DFT results

r2SCAN-L predicts that neutral Sn on the Ag site in Pd9Ag2Sn in P4/mmm (24-atom supercell, referenced to the pure elements) (remark: doubtful: it includes the strain energy of another functional's geometry) has a ΔE_f of -1.59 eV.
PBEsol+U predicts that a (100)-oriented BaNd2CoO5 surface in Immm (d_slab = 3.7 Å) has a largest atomic spin magnetic moment of 2.827 μB.
PET-OMat-S (machine-learned potential) gives Ti3Rh3Pt3CuPd2 in P-1 a V/N of 14.6 Å³ per atom.
DFT-LDA gives a neutral Pt-site vacancy (site 3 of 3) in PdPt3Ge2 in Pmc21 (24-atom supercell, referenced to the pure elements) (remark: doubtful: it includes the strain energy of another functional's geometry) a ΔE_f of 0.62 eV.
r2SCAN+SOC gives Cu substituting for Au in Pt3Au2 in P-3m1 (1-in-14 replacement) an average DOS within approximately ±0.4 eV of the Fermi level of 0.812 states/eV per atom.
BEEF-vdW gives neutral Pd on the Mg site in Mg3Y3PdCuAl in P3 (simulation box of 27 atoms) an average DOS within approximately ±0.4 eV of the Fermi level of 0.755 states/eV per atom.
PBEsol+DMFT predicts that Cr substituting for Mn in KMnCl3 (potassium manganese trichloride) in P-1 (1-in-6 replacement) has a max. long-lived d moment (PM state) of 4.852 μB and a max. d-shell μ_inst of 4.867 μB.
DFT-LDA gives a (101)-oriented V5Cr4Ni surface in P4/mmm (d_slab = 8.5 Å) an average DOS within approximately ±0.2 eV of the Fermi level of 1.053 states/eV per atom.
DFT (r2SCAN) predicts that the (100) surface of InAl4P5 in I-4 (8.8 Å film) has a specific surface energy of 1.66 J m-2.
TM predicts that a (0001)-oriented Sc3Zr surface in P63/mmc (d_slab = 10.1 Å) has a work function φ of 3.79 eV.
DFT (r2SCAN) predicts that Si substituting for S (site 1 of 3) in wurtzite-stannite CZGS in Pmn21 (1-in-16 replacement) has an energy of substitution of 2.68 eV.
DFT (r2SCAN) gives the (001) surface of CaPtGa2 in Cmcm (6.9 Å film) a specific surface energy of 1.10 J m-2.
DFT (PBEsol) gives Ge substituting for As (next to 4 Al) in Ga3Al2As3Sb2 in C2 (1-in-9 replacement) (remark: doubtful) an energy of substitution of 1.36 eV.
DFT (PBEsol) gives Mg substituting for Li in LiTbCu2P2 in C2/m (1-in-4 replacement) an average DOS within approximately ±0.4 eV of the Fermi level of 1.049 states/eV per atom, a spin polarization near the Fermi level of -88.92 %, a net spin magnetisation per cell of 23.32 μB and a largest atomic spin magnetic moment of 5.796 μB.
DFT (r2SCAN) predicts that a (001)-oriented YbNi4P2 surface in P42/mnm (d_slab = 3.5 Å) has a mean nearest-neighbour distance of 2.241 Å, a slab thickness d between the centres of the outermost atoms of 2.201 Å and a shortest interatomic contact of 2.137 Å.
DFT (r2SCAN) predicts that Sr4Ca2Pt3Li3 in P1 has an average DOS within approximately ±0.4 eV of the Fermi level of 0.544 states/eV per atom and a ΔH_mix relative to Sr2PtLi (R3m) and Ca2PtLi (R3m) of 1.106 meV per atom.
DFT-LDA gives a (010)-oriented Li3AlGa2O6 surface in Cm (d_slab = 4.6 Å) a calculated band gap of 2.27 eV.
hybrid DFT (HSE06) gives BaNiO3 (barium nickel trioxide) in P63mc (remark: doubtful: it includes the strain energy of another functional's geometry) a formation energy per atom of -1.77 eV/atom.
hybrid DFT (HSE06) predicts that neutral Sc on the Zn site (12-fold site) in ScZn2 in P63/mmc (Zn-rich environment, 36 atoms per supercell) (remark: doubtful: it includes the strain energy of another functional's geometry) has a ΔE_f of 2.10 eV.
hybrid DFT (HSE06) predicts that Ca2Ta2O7 in C2/m has a calculated largest energy gap near the Fermi level of 6.300 eV and a calculated occupied-unoccupied gap of 6.300 eV.
hybrid DFT (HSE06) gives InGaSSe in Pmn21 a calculated smallest direct gap of 2.276 eV.
DFT-LDA predicts that Sn substituting for As in RuAsP in P2/m (1-in-8 replacement) (remark: doubtful: it includes the strain energy of another functional's geometry) has an energy of substitution of 1.62 eV.
DFT (r2SCAN) gives a neutral N-on-C antisite (site 1 of 2) in Nb3AlC2N2 in P3m1 (32-atom cell) an average DOS within approximately ±0.4 eV of the Fermi level of 0.394 states/eV per atom.
DFT (PBEsol) gives a neutral N-site vacancy (next to 1 Cr, 4 Nb and 1 Ta) in Ta2NbCr5N4 in P4mm (simulation box of 48 atoms) (remark: doubtful) a mean outward relaxation of the nearest neighbours around the defect of -0.020 Å and a largest host-atom relaxation distance of 0.068 Å.